{"formula": "clean GaN(0001) 2x2, Ga adatom model", "case": "reaction N2H4(g) → N2H3* + H* (dissociative adsorption; N2H3 goes to the Ga rest atom and H to the Ga adatom) at an adatom and the nearest rest atom (bare Ga and bare Ga), 1.05 nm² cell", "xc": "transition-state theory on RPBE//r2SCAN+rVV10", "remark": "r2SCAN+rVV10 missed its lab check on barriers", "log10 of the rate of crossing the barrier in s⁻¹ (from the gas at 1 Torr, per free site, 1100 °C)": 1.7, "log10 of the rate constant of crossing the barrier in s⁻¹ (from the adsorbed state, 700 °C)": 8.7, "log10 of the rate constant of crossing the barrier in s⁻¹ (from the adsorbed state, 900 °C)": 9.5, "log10 of the rate constant of crossing the barrier in s⁻¹ (from the adsorbed state, 1100 °C)": 10.1}
{"formula": "reaction H2* + Cl* → HCl* + H* on Al-terminated θ-CuAl2(001) precovered with 9.6 Cl per nm²", "case": "1.46 nm² cell", "xc": "optB88-vdW//rev-vdW-DF2", "remark": "the same calculation in rev-vdW-DF2 missed its lab check on clean surfaces' barriers; the layer has a lower arrangement that the search missed; the barrier may be too high, as the path starts above the reactants' lowest state; the surface itself rearranges; may include a further rebuilding of the surface", "energy of the transition state less that on the clean surface, both relative to the gas [eV]": 0.37}
{"formula": "monoclinic HfO2", "case": "nickel in an interstitial position, charge +3, spin 1/2, about C1 symmetry, nucleus: O with 4 Hf at 2.15 to 2.34 Å and 1 Ni at 2.42 Å, 2.42 Å from the atom with the most spin", "xc": "HSE06", "principal ¹⁷O hyperfine value (smallest in size) [MHz]": -13.4, "principal ¹⁷O hyperfine value (middle in size) [MHz]": -13.6, "principal ¹⁷O hyperfine value (largest in size) [MHz]": -57.9, "core-polarization part of the isotropic ¹⁷O hyperfine coupling [MHz]": 12.0}
{"formula": "thermal ALD of Al3Ti on Al-terminated Al3Ti(110) from Ti(N(CH3)2)3Cp, then AlCl3, then H2", "case": "doses: 10 Pa for 2 s then 100 Pa for 10 s then 100 Pa for 10 s, with 5 s purges", "xc": "a mean-field microkinetic model on RPBE//rev-vdW-DF2 (worse than guessing on published processes)", "remark": "this model missed its lab check; the model has no sink for the precursor's carbon, so any that stays limits growth; saturation is unsure, as dense layers rebuild the surface; etching; that may be false, as this functional puts deposition too far uphill; the amount may depend on the film's assumed reach", "net Al growth per cycle (300 °C) [atoms/nm²]": -11, "net Ti growth per cycle (300 °C) [atoms/nm²]": -3.8, "net Al growth per cycle (400 °C) [atoms/nm²]": -11, "net Ti growth per cycle (400 °C) [atoms/nm²]": -3.8}
{"formula": "N_O in amorphous In-Ga oxide (In:Ga = 1:2)", "case": "mean over 3 sites with 3 Ga around the replaced O", "xc": "HSE06", "remark": "a learned potential made the glass; not checked against measurements, and a related check on crystals missed; the RPA puts such levels lower in energy", "transition level below conduction band (+1/-1) [eV]": 1.01}
{"formula": "amorphous In-Ga-Zn-O (In:Ga:Zn = 1:3:6)", "case": "Ga atom (bonded to 4 O; 3.28 Å from the defect) at an O vacancy holding one H (charge -1; as H on metal; the missing O was bonded to 1 Ga and 2 Zn; nearest metals Ga at 1.5 Å, Zn at 1.7 Å, Zn at 1.8 Å, Zn at 2.7 Å and Ga at 3.3 Å)", "xc": "r2SCAN", "remark": "such values missed their lab check; a learned potential made the glass; metals trap two of the electrons, and in HSE06 such forms are almost never as stable as charge +1", "quadrupole coupling C_Q of ⁷¹Ga [MHz]": 26.2, "field-gradient asymmetry η": 0.30}
{"formula": "conversion of the ring substituent C(CH2)2 to C(CH)(CH2) in adsorbed cyclo[C(C(CH2)2)CH(O)CHC(C)CHCH] by O*, with formation of OH*, on Ru(0001)", "xc": "r2SCAN+rVV10//rev-vdW-DF2", "remark": "the same calculation in rev-vdW-DF2 missed its lab check", "activation barrier from the separately adsorbed reactants [eV]": 2.09}
{"formula": "wurtzite AlN with C on 4.17% of the anion sites and O on 4.17% of the anion sites", "case": "stress-free, Al48C2N44O2 cell", "xc": "PBEsol", "remark": "the same calculation in HSE06 missed its lab check", "calculated band gap (counting any defect levels) [eV]": 3.40}
{"formula": "V_O complex with 2 N replacing 2 neighboring O, near the a-HfO2/a-InGaZn4O7 interface", "case": "0.2 Å into the amorphous HfO2 from interface 1", "xc": "HISS", "remark": "one site in one model; shallow levels aren't counted; the defect moves or rebonds away from this site", "stable charge with the Fermi level at the VBM of amorphous InGaZn4O7 [e]": 4, "stable charge with the Fermi level at the CBM of amorphous InGaZn4O7 [e]": 0.00}
{"formula": "HF2⁻-mediated V–O bond scission in the V2O5 model cluster VO(OH)2-OVO(OH)2 in water", "case": "3 further explicit waters, etchant at 1 mol/L, an alternative to the lowest path found, a path on which the metal first binds the new group", "xc": "ωB97M-V/SMD//B3LYP-D4", "remark": "this method missed its lab check; the metal has fewer neighbors than in many solids, so may react far more easily than its film; the metal may hold too few waters; ωB97M-V's barriers on metals are below measured ones; forms with a further bridge, which can be much lower, were left out", "Gibbs energy barrier at 25 °C (largest rise from the reactants or any minimum reached first) [kJ/mol]": 42.6}
{"formula": "amorphous In-Ga-Zn-O (In:Ga:Zn = 2:1:1)", "case": "In atom (neighbours O at 2.16, 2.17, 2.20, 2.21, 2.28 and 2.29 Å; nearest metal Zn at 3.09 Å; 4.8 Å from the defect) at an O vacancy (charge +1; the missing O was bonded to 1 Ga and 2 Zn; nearest metals Ga at 1.8 Å, Zn at 2.0 Å, Zn at 2.8 Å, Zn at 3.0 Å and Zn at 3.3 Å)", "xc": "LAK on r2SCAN geometries", "remark": "not checked against measurements; a learned potential made the glass; the isotropic part lacks core polarization; this form is never the stable one in HSE06", "isotropic ¹¹⁵In hyperfine coupling [MHz]": 24.3, "principal ¹¹⁵In hyperfine value (smallest in size) [MHz]": 22.6, "principal ¹¹⁵In hyperfine value (middle in size) [MHz]": 23.0, "principal ¹¹⁵In hyperfine value (largest in size) [MHz]": 27.4}
{"formula": "gaseous cyclo[C(O)CH2CHCHCHCHCHCH]", "case": "10 Pa in 100 Pa of N2", "xc": "unimolecular rate theory on ωB97M-V//PBE0-D3(BJ)", "remark": "this method missed its lab check on main-group rates; faster routes may be missing; a species has a lower, rearranged form", "log10 of an upper bound on the total one-step unimolecular decomposition rate in s⁻¹ (100 °C)": -34.9, "log10 of an upper bound on the total one-step unimolecular decomposition rate in s⁻¹ (200 °C)": -24.0, "log10 of an upper bound on the total one-step unimolecular decomposition rate in s⁻¹ (300 °C)": -16.9, "log10 of an upper bound on the total one-step unimolecular decomposition rate in s⁻¹ (400 °C)": -11.9, "temperature at which an upper bound on the total one-step unimolecular decomposition rate reaches 0.01 s⁻¹ [°C]": 755}
{"formula": "MoO2Br adsorbed on Mo(111)", "xc": "detailed balance with unit sticking on r2SCAN+rVV10//rev-vdW-DF2", "remark": "the same calculation in rev-vdW-DF2 missed its lab check on binding energies", "log10 of the desorption rate constant in s⁻¹ (200 °C)": -60.2, "log10 of the desorption rate constant in s⁻¹ (300 °C)": -46.4, "log10 of the desorption rate constant in s⁻¹ (400 °C)": -36.7}
{"formula": "bare TiN(100)", "case": "reaction InCp → In* + C5H5* (InCp = (cyclopentadienyl)indium), 1.16 nm² cell", "xc": "RPBE//r2SCAN+rVV10", "remark": "r2SCAN+rVV10 missed its lab check on barriers; a lower path may exist; its electronic state is in doubt", "activation barrier (from the adsorbed state) [eV]": 0.65}
{"formula": "the bcc Mo(110) / about 7 Å of melt-quenched MoO3 / bcc Mo(110) junction", "case": "mean of 3 small samples, listed from the bottom up, close-packed rows parallel", "xc": "r2SCAN + Landauer transport", "remark": "this method missed its lab check on sharp joins of pure metals; a learned potential made the glass; the film has reacted with the leads", "specific resistance [fΩ m²]": 13.9}
{"formula": "ionizing electron–Rh(OAc)3 collision in the gas phase that yields the Rh(OAc)2 cation, a neutral OAc fragment and 2 free electrons", "xc": "ωB97M-V//ωB97X-D3(BJ)", "remark": "not checked against measurements; a ground state's spin is unsure", "thermochemical threshold energy at 0 K [eV]": 11.67}
{"formula": "SiO2/Si0.75Ge0.25(001) strained to Si", "case": "Si atom (bonded to 1 H at 1.53 Å, 2 O at 1.67 to 1.68 Å and 2 Si at 2.37 to 2.58 Å; bonded to the added H; 0.4 Å into the Si0.75Ge0.25 from the interface) at interstitial H (charge -1; 0.7 Å into the amorphous SiO2 from the interface) in a stack", "xc": "HSE06", "remark": "one small model of the interface; the alloy is an ordered stand-in", "intrinsic-atomic-orbital (IAO) charge of Si (ground state) [e]": 1.02}
{"formula": "Ta at the Σ5(001) twist GB in fcc Rh", "case": "substituting for Rh, 1.38 solute atoms per nm²", "xc": "r2SCAN", "shortest Ta-Rh distance [Å]": 2.63, "Bader charge of the Ta solute [e]": 1.63, "expansion normal to the boundary, relative to the clean one [Å]": 0.02}
{"formula": "Cu2O(100) with a bridging OH density of 5.6 nm⁻², as a model of the native oxide on Cu", "case": "tricarbonyl(trimethylenemethane)ruthenium adsorbed on a full inhibitor layer of acetylacetone (enol) (bound by Hacac + OH* → C5H7O2* + H2O; 2.8 per nm²), 1.43 nm² cell, gas at 10 Pa", "xc": "transition-state theory on r2SCAN+rVV10", "remark": "not checked against measurements; with estimated vibrations", "log10 of the equilibrium fractional coverage by the intact molecule, ignoring reactions (250 °C)": -10.4}
{"formula": "the second transition state in the aqueous cleavage of the Ge-Si bond of Ge(SiH3)(OH)2-SiH3 (a cluster model of SiGe) by HF with HCl", "case": "3 further explicit waters, etchant at 1 mol/L, its parts already together, associative path; at this point: Ge-Si breaks and H transfer", "xc": "B3LYP-D4/C-PCM", "Ge-Si distance (bond to the leaving group) [Å]": 2.651, "magnitude of the imaginary frequency [cm-1]": 913}
{"formula": "gas-phase reaction MoOF3 → MoF3 + O", "xc": "a collision-limit estimate on PBE0-D3(BJ)", "remark": "not checked against measurements", "log10 of an upper bound on the high-pressure rate constant in s⁻¹ (200 °C)": -45.6, "log10 of an upper bound on the high-pressure rate constant in s⁻¹ (300 °C)": -34.7, "log10 of an upper bound on the high-pressure rate constant in s⁻¹ (400 °C)": -27.1}
{"formula": "P42/nmc-phase Hf0.5Zr0.5O2 whose cation sites are 18.8% La and whose O sites are 4.69% vacant, the vacancies compensating the dopant", "case": "stress-free, one quasi-random Hf13Zr13La6O61 cell", "xc": "r2SCAN+rVV10", "remark": "this method missed its lab check; the tetragonal cell is distorted, and is tetragonal only on average; nearer to cubic than to tetragonal", "mean static permittivity (at fixed strain)": 29.7, "lowest principal static permittivity (at fixed strain)": 24.2, "middle principal static permittivity (at fixed strain)": 32.2, "highest principal static permittivity (at fixed strain)": 32.8}
{"formula": "amorphous In-Ga-Zn oxide (In:Ga:Zn = 2:1:3)", "case": "O atom (bonded to 1 In, 2 Ga and 1 Zn; 2.77 Å from the defect) at an O vacancy holding one H (charge +1; as H on metal; the missing O was bonded to 2 In and 1 Zn; nearest metals Zn at 1.8 Å, In at 2.0 Å, In at 2.3 Å, In at 3.3 Å and Zn at 3.5 Å)", "xc": "r2SCAN", "remark": "not checked against measurements; a learned potential made the glass; without the cell's charged background, about 0.2 eV higher per unit of positive charge; with the core hole its sign may differ", "initial-state O 1s binding-energy shift (relative to its element's mean in the defect-free film) [eV]": 0.39, "initial-state O 1s binding-energy shift (relative to the same atom without the defect) [eV]": -0.06}
{"formula": "PdSrSi", "sg": "P213, No. 198", "case": "r2SCAN structure", "xc": "LAK + Boltzmann transport with a constant mean free path", "remark": "the same calculation in r2SCAN missed its lab check", "ordinary weak-field Hall coefficient at 295 K (negative if electron-like) [×10⁻¹⁰ m³/C]": 11.8}